Compound & Space group & System & Theory & Remark & Result \\
\hline
Ca6NiAs2 & P-62m & - & DFT-r2SCAN & - & computed band gap 0.00 eV \\
(110)-oriented In1 Pd2 surface & C2/m, No. 12 & slab thickness = 14.7 Å & BLYP & doubtful: it includes the strain energy of another functional's geometry & surface energy 0.78 J/m² \\
Al6 Co5 Ni1 & Immm, No. 71 & - & PET-OMat-S (machine-learned potential) & - & energy of formation -0.60 eV per atom \\
Hf4 S5 Se5 Zr1 & Cm, No. 8 & 2D sheet, layer count 1 & mBEEF & doubtful: it includes the strain energy of another functional's geometry & energy of formation -1.55 eV per atom \\
Ca1 I1 Te1 Tl1 & - & substitutional Br on the I site in a sheet, sublattice concentration 1/9 & PBEsol+D3(BJ) & doubtful: it includes the strain energy of another functional's geometry & substitution energy -0.45 eV \\
Al1 Co2 Mn1 & Fm-3m, No. 225 & substitutional vanadium on the Mn site, sublattice concentration 1/8 & PET-OMat-S (machine-learned potential) & - & substitution energy -0.62 eV \\
C1 Nb2 & Pnma, No. 62 & substitutional W on the Nb site (site 2 of 2), sublattice concentration 1/16 & DFT-HSE06 & - & density of states within about 0.4 eV of the Fermi level 0.232 states/eV per atom \\
SrCaZnN2 & I4mm & - & DFT-PBEsol & doubtful & mean electron mass 0.36 electron masses \\
Gd3CI3 & P21/m & Zr substituting for Gd (3-fold site), 1 in 12 & DFT-PBEsol & - & lattice constant a 8.528 Å; lattice constant b 3.858 Å; lattice constant c 11.61 Å; mean distance from the doped site to its 3 nearest neighbours 2.385 Å; change in volume per atom -1.247 % \\
Ir1 Pt1 & P4/nmm, No. 129 & neutral Ir vacancy, 32-atom simulation cell, Pt-rich chemical potentials & r²SCAN+D3(BJ)-ATM+SOC & doubtful: it includes the strain energy of another functional's geometry & defect formation energy 1.10 eV \\
As1 Sb1 Te3 & C2/m, No. 12 & 2D sheet, layer count 1 & r²SCAN+D4 & - & electron affinity 4.30 eV \\
Ga4 W1 & Im-3m, No. 229 & neutral W-on-Ga antisite, supercell of 25 atoms & DFT-HSE06 & doubtful: the moment doesn't fit the electron count, so bands are partly filled on this k-mesh & computed gap between filled and empty levels 0.000 eV; net spin moment of the cell 3.25 μB; largest spin moment on one atom 1.877 μB \\
Nb14ZnSn & P4/mmm & neutral Nb vacancy (site 3 of 5), 32-atom cell, from the pure elements & DFT-HSE06 & doubtful: it includes the strain energy of another functional's geometry & defect formation energy 1.59 eV \\
Ag3 Bi1 Se4 & C2/m, No. 12 & substitutional Sb on the Se site (next to 4 Ag and 2 Bi), sublattice concentration 1/16 & DFT-HSE06 & doubtful: it includes the strain energy of another functional's geometry & substitution energy 0.57 eV \\
Ca2 O4 Ti1 & Fddd, No. 70 & neutral Ca self-interstitial, supercell of 28 atoms & DFT-r2SCAN & - & computed widest gap near the Fermi level 3.344 eV; computed gap between filled and empty levels 0.519 eV \\
Ga4 Zr5 & P6_3/mcm, No. 193 & substitutional Pb on the Ga site (8-fold site), sublattice concentration 1/16 & SevenNet-0 (machine-learned potential) & - & substitution energy 1.17 eV \\
C1 Hf2 Rh6 & Fm-3m, No. 225 & - & r²SCAN+rVV10+SOC & doubtful: it includes the strain energy of another functional's geometry & energy of formation -0.77 eV per atom \\
Mg1 Rh5 Zn4 & P4/mmm, No. 123 & substitutional Ga on the Zn site (site 2 of 2), sublattice concentration 1/16 & HISS & doubtful: the average over energy may be far from the value at the Fermi level itself, and can even change the other way & density of states within about 0.4 eV of the Fermi level 0.314 states/eV per atom \\
TiVO4 & P21/m & (010) surface, 3.7 Å film & DFT-r2SCAN & - & surface energy 0.41 J/m² \\
(010)-oriented C1 Ge3 Si1 surface & Cm, No. 8 & slab thickness = 7.3 Å & DFT-HSE06 & - & electron affinity 4.31 eV \\
(10-11)-oriented Cu2 Pd1 Sn4 surface & R-3m, No. 166 & slab thickness = 11.0 Å & DFT-PBEsol & - & work function 4.30 eV \\
Cu2 Mn1 S4 Zr1 & Fmm2, No. 42 & - & DFT-PBEsol & - & computed widest gap near the Fermi level 0.857 eV; computed gap between filled and empty levels 0.857 eV \\
(100)-oriented As1 Co2 P1 Sr1 surface & I4mm, No. 107 & slab thickness = 3.8 Å & PBEsol+DMFT & - & computed band gap 0.00 eV \\
Au6Ag15Zn10Ni2 & Cm & close pair & DFT-r2SCAN & doubtful & interaction energy of the pair (negative for attraction) 0.242 eV \\